Simulation summary

Q: What does r²SCAN shifted to the HSE06 gap give for Rb3La(PO4)2 (space group P-3m1)?
A: The photon energy hν at the 1 per micron onset of direct absorption is 6.48 eV, the computed offset of the absorption onset above the band gap is 0.15 eV, the photon energy hν at the 10 per micron onset of direct absorption is 6.72 eV, the direct absorption coefficient at 589 nm is 0.00 per μm and the ideal solar cell efficiency η (thickness L = 0.5 μm, direct absorption) is 0.0 %.

Task: estimate the r²SCAN+rVV10 shifted to the HSE06 gap result for TlRb2Cs3Cl6 (space group No. 12).
Answer: photon energy hν at the 1 per micron onset of direct absorption 5.20 eV, computed offset of the absorption onset above the band gap 0.13 eV, photon energy hν at the 10 per micron onset of direct absorption 5.69 eV, direct absorption coefficient at 589 nm 0.00 per μm and ideal solar cell efficiency η (thickness L = 0.5 μm, direct absorption) 0.0 %

Q: What does r²SCAN+rVV10 shifted to the HSE06 gap give for NH4V3O8 (space group No. 11)?
A: The photon energy hν at the 1 per micron onset of direct absorption is 3.61 eV, the computed offset of the absorption onset above the band gap is 0.16 eV, the photon energy hν at the 10 per micron onset of direct absorption is 3.72 eV, the direct absorption coefficient at 589 nm is 0.00 per μm and the ideal solar cell efficiency η (thickness L = 0.5 μm, direct absorption) is 0.8 %.

Task: estimate the r²SCAN+U+rVV10 shifted to the HSE06 gap result for MnCu2Rb2Cl6 (space group No. 12).
Answer: photon energy hν at the 1 per micron onset of direct absorption 3.77 eV, computed offset of the absorption onset above the band gap 0.21 eV, photon energy hν at the 10 per micron onset of direct absorption 4.40 eV, direct absorption coefficient at 589 nm 0.00 per μm and ideal solar cell efficiency η (thickness L = 0.5 μm, direct absorption) 0.4 %

Task: estimate the r²SCAN+U shifted to the HSE06 gap result for CeNa3Br6 (space group No. 146).
Answer: photon energy hν at the 1 per micron onset of direct absorption 6.28 eV, computed offset of the absorption onset above the band gap 1.43 eV, photon energy hν at the 10 per micron onset of direct absorption 6.43 eV, direct absorption coefficient at 589 nm 0.00 per μm and ideal solar cell efficiency η (thickness L = 0.5 μm, direct absorption) 0.0 %

Q: What does r²SCAN+rVV10 shifted to the HSE06 gap give for PbSrBa2Se4 (space group No. 10)?
A: The photon energy hν at the 1 per micron onset of direct absorption is 3.05 eV, the computed offset of the absorption onset above the band gap is 0.22 eV, the photon energy hν at the 10 per micron onset of direct absorption is 3.48 eV, the direct absorption coefficient at 589 nm is 0.00 per μm and the ideal solar cell efficiency η (thickness L = 0.5 μm, direct absorption) is 3.9 %.

Task: estimate the r²SCAN+U shifted to the HSE06 gap result for chromium antimonate (space group No. 14).
Answer: photon energy hν at the 1 per micron onset of direct absorption 4.21 eV, computed offset of the absorption onset above the band gap 0.54 eV, photon energy hν at the 10 per micron onset of direct absorption 5.02 eV, direct absorption coefficient at 589 nm 0.00 per μm and ideal solar cell efficiency η (thickness L = 0.5 μm, direct absorption) 0.0 %

Q: What does r²SCAN+rVV10 shifted to the HSE06 gap give for C7H8N2S (space group No. 14)?
A: The photon energy hν at the 1 per micron onset of direct absorption is 3.77 eV, the computed offset of the absorption onset above the band gap is 0.02 eV, the photon energy hν at the 10 per micron onset of direct absorption is 3.90 eV, the direct absorption coefficient at 589 nm is 0.00 per μm and the ideal solar cell efficiency η (thickness L = 0.5 μm, direct absorption) is 0.4 %.

Task: estimate the r²SCAN+rVV10 shifted to the HSE06 gap result for CsSrPuCl6 (space group P-31c).
Answer: photon energy hν at the 1 per micron onset of direct absorption 6.17 eV, computed offset of the absorption onset above the band gap 2.44 eV, photon energy hν at the 10 per micron onset of direct absorption 6.42 eV, direct absorption coefficient at 589 nm 0.00 per μm and ideal solar cell efficiency η (thickness L = 0.5 μm, direct absorption) 0.0 %

Q: What does r²SCAN+rVV10 shifted to the HSE06 gap give for C6H4Ag2N4 (space group No. 14)?
A: The photon energy hν at the 1 per micron onset of direct absorption is 3.63 eV, the computed offset of the absorption onset above the band gap is 0.21 eV, the photon energy hν at the 10 per micron onset of direct absorption is 3.91 eV, the direct absorption coefficient at 589 nm is 0.00 per μm and the ideal solar cell efficiency η (thickness L = 0.5 μm, direct absorption) is 0.9 %.

Q: What does r²SCAN shifted to the HSE06 gap give for lithium thioantimonate (space group No. 121)?
A: The photon energy hν at the 1 per micron onset of direct absorption is 3.40 eV, the computed offset of the absorption onset above the band gap is 0.07 eV, the photon energy hν at the 10 per micron onset of direct absorption is 3.61 eV, the direct absorption coefficient at 589 nm is 0.00 per μm and the ideal solar cell efficiency η (thickness L = 0.5 μm, direct absorption) is 1.7 %.

Task: estimate the r²SCAN shifted to the HSE06 gap result for Ba2KP5O15 (space group No. 7).
Answer: photon energy hν at the 1 per micron onset of direct absorption 7.97 eV, computed offset of the absorption onset above the band gap 0.84 eV, photon energy hν at the 10 per micron onset of direct absorption 8.90 eV, direct absorption coefficient at 589 nm 0.00 per μm and ideal solar cell efficiency η (thickness L = 0.5 μm, direct absorption) 0.0 %

Task: estimate the r²SCAN+U shifted to the HSE06 gap result for TiNa3P3O9N (space group No. 1).
Answer: photon energy hν at the 1 per micron onset of direct absorption 3.21 eV, computed offset of the absorption onset above the band gap 0.11 eV, photon energy hν at the 10 per micron onset of direct absorption 6.24 eV, direct absorption coefficient at 589 nm 0.00 per μm and ideal solar cell efficiency η (thickness L = 0.5 μm, direct absorption) 1.0 %

Q: What does r²SCAN+U shifted to the HSE06 gap give for VTiNaF6 (space group No. 15)?
A: The photon energy hν at the 1 per micron onset of direct absorption is 3.39 eV, the computed offset of the absorption onset above the band gap is 0.61 eV, the photon energy hν at the 10 per micron onset of direct absorption is 3.44 eV, the direct absorption coefficient at 589 nm is 0.00 per μm and the ideal solar cell efficiency η (thickness L = 0.5 μm, direct absorption) is 0.7 %.

Q: What does r²SCAN+rVV10 shifted to the HSE06 gap give for CaB5O8(OH)·H2O (space group No. 14)?
A: The photon energy hν at the 1 per micron onset of direct absorption is 8.07 eV, the computed offset of the absorption onset above the band gap is 0.74 eV, the photon energy hν at the 10 per micron onset of direct absorption is 8.82 eV, the direct absorption coefficient at 589 nm is 0.00 per μm and the ideal solar cell efficiency η (thickness L = 0.5 μm, direct absorption) is 0.0 %.

Q: What does r²SCAN shifted to the HSE06 gap give for lead titanate (space group No. 14)?
A: The photon energy hν at the 1 per micron onset of direct absorption is 3.25 eV, the computed offset of the absorption onset above the band gap is 0.11 eV, the photon energy hν at the 10 per micron onset of direct absorption is 3.80 eV, the direct absorption coefficient at 589 nm is 0.00 per μm and the ideal solar cell efficiency η (thickness L = 0.5 μm, direct absorption) is 2.4 %.